Calculated properties

hexagonal ScNb<sub>3</sub>O<sub>6</sub> (space group #189) by HSE06 -> volume 11.9 Å³ per atom
rhombohedral Na<sub>2</sub>Zn<sub>17</sub> (space group #166), wavelength: 633, thickness: 10 by PBEsol, from the optical spectrum -> plasma frequency of the Drude term 5.23 eV